Computed values

## initially clean Si(100)-p(2×2) with buckled dimers after adsorption of 1.7 Cl atoms per nm², reaction Cl(g) → Cl(surface), 1.18 nm² cell
r²SCAN+rVV10 results
remark: this method missed its lab check on metals
ΔEr averaged over coverage from 0 to this value: -4.14 eV

## clean Mo(110) vs. amorphous TiO2 with 4.1 OH/nm², initial uptake of MoO2Br2 with no inhibitor, precursor at 10 Pa
transition-state theory on r²SCAN+rVV10 (no better than guessing on published processes) results
remark: this method missed its lab check on sticking probabilities; first steps on ideal surfaces, not a film's selectivity; one patch of a glass that a learned potential made; this approach missed its lab check on selectivity; uptake on Mo(110) may be too high; uptake on TiO2 may be too high
log10 of the uptake rate ratio of Mo(110) to TiO2 at 250 °C: 0.0
log10 of the uptake rate ratio of Mo(110) to TiO2 at 400 °C: 0.0
log10 of the uptake rate ratio of Mo(110) to TiO2 at 550 °C: 0.3